Calculated properties

Crystal & Symmetry & System & Method & Result & observed \\
\hline
Al$_{6}$Au$_{2}$Pt & Immm & - & r2SCAN, harmonic & lowest optical phonon at Γ (negative if imaginary) by r2SCAN 79 cm⁻¹; highest phonon at Γ without the LO shift by r2SCAN 325 cm⁻¹; lowest phonon among the waves that double the cell (negative if imaginary) by r2SCAN 44 cm⁻¹; most imaginary phonon (negative, or 0 if there is none) by r2SCAN 0 cm⁻¹; top of the phonon spectrum by r2SCAN 339 cm⁻¹; mean phonon frequency by r2SCAN 205 cm⁻¹ & - \\
Sr4Cu2O7 & C2/m & temperature: 300 & Boltzmann equation in the hybrid HSE06 & mean lattice thermal conductivity at 300 K by the Boltzmann equation in HSE06 2.11 W/(m K); lattice thermal conductivity in its worst direction at 300 K by the Boltzmann equation in HSE06 1.94 W/(m K); ratio of the best direction's lattice thermal conductivity to the worst's at 300 K by the Boltzmann equation in HSE06 1.25; mean width of the phonons, as a share of their frequency, in HSE06 at 300 K 3.1 %; share of the lattice thermal conductivity that is tunnelling between modes in HSE06 at 300 K 19 % & - \\
O$_{7}$Si$_{2}$Tl$_{2}$ & C2/m & - & r²SCAN & bulk modulus 143 GPa & - \\
Bi$_{6}$Sb$_{2}$SeSn & R3m & - & r2SCAN+rVV10 & width of the hyperbolic range of photon energy 0.00 eV; chroma C* 3; lightness L* 88; redness a* 0.00; yellowness b* -3; share of sunlight that a flat surface absorbs 32 % & - \\
Cu$_{3}$MnS$_{5}$Zn & R3m & - & r²SCAN & largest atomic moment 3.95 μB; magnetisation 0.00 T; size of the spin polarisation at Fermi level 0.00 %; lead of parallel spins over the best other order -73 meV per magnetic atom & - \\
titanium(IV) oxide (TiO$_{2}$) & Pbcn & - & r²SCAN & calculated Kane energy of the transition across the least direct gap 0.00 eV & - \\
Ba6Sn2NBr & R-3 & - & HSE & calculated least direct gap 0.78 eV & - \\
cadmium diarsenide (CdAs$_{2}$) & I4$_{1}$22 & - & r2SCAN+rVV10 & density 5.83 g/cm³; cohesive energy 2.62 eV/atom & density = 5.64 g/cm³ (tetragonal) \\
Be$_{2}$MoNb$_{4}$Si & I4/mcm & - & r²SCAN & formation energy -0.41 eV per atom & - \\
BiGa$_{3}$InKNa$_{3}$Sb$_{15}$ & Pm & - & phonons at Γ and the response to a field (r2SCAN+rVV10) & static permittivity, as AMSET was given it 17.8; polar phonon's effective energy 14 meV & - \\
MgCdZnP2 & P3m1 & - & r2SCAN+rVV10 & shear modulus 28 GPa; Young's modulus 75 GPa & - \\
Ba$_{3}$O$_{2}$Rb (011) surface & Pmmn & - & r²SCAN & surface energy 0.22 J/m² & - \\
Ba2CaZn2As2F4 & I4/mmm & - & r²SCAN & shear modulus 33 GPa; Young's modulus 83 GPa & - \\
CaO$_{6}$SiTe & P2$_{1}$/c & - & r²SCAN & magnetic moment 0.00 μB per atom & - \\
Al$_{2}$O$_{13}$Si$_{2}$Ti$_{3}$ & P312 & - & DD-RSH-CAM & calculated band gap 6.09 eV & - \\
N$_{3}$Y$_{2}$Zr (10$\bar{1}$) surface & C2/m & - & r²SCAN & surface energy 1.28 J/m² & - \\
AsHg$_{2}$O$_{3}$ & P$\bar{3}$1m & - & HSE & calculated band gap 1.36 eV & - \\
AcO$_{3}$Ti (101) surface & Pnma & - & r²SCAN & work function 2.26 eV & - \\
N$_{4}$NbTi$_{3}$ & P3m1 & - & linear response in r2SCAN & electron-phonon coupling λ 0.68 & - \\
titanium(II) bromide (TiBr$_{2}$) & P6$_{3}$/mmc & (0001) slab & r2SCAN+rVV10 & surface energy 0.14 J/m² & - \\
PbBi6O12 & P-1 & (001) surface & r²SCAN & ionization energy 4.86 eV & - \\
MgSb$_{2}$Se$_{2}$Te$_{2}$ & R$\bar{3}$m & temperature: 600, bands: hse06, carriers: electrons, doping: 19 & strained cells' levels (r2SCAN, without spin-orbit coupling) & electrons' deformation potential 4.2 eV & - \\
Ge$_{7}$Mg$_{2}$Ni$_{9}$ & P$\bar{3}$m1 & - & r²SCAN & phonon-limited resistivity at 300 K along the best direction in r2SCAN 11.89 μΩ cm; ratio of the highest to the lowest resistivity by direction in r2SCAN 4.41; phonon-limited resistivity at 77 K by Ziman's formula in r2SCAN 4.27 μΩ cm; rise of the phonon-limited resistivity with temperature at 300 K in r2SCAN 0.357 % per K; Drude lifetime of the electrons at 300 K in r2SCAN 10.9 fs; plasma energy in r2SCAN 4.27 eV & - \\
Sr2Ag2Hg2Nb3O10 & Cmmm & - & r2SCAN+rVV10 & contrast of the reflectance between polarisations at 633 nm 31 points & - \\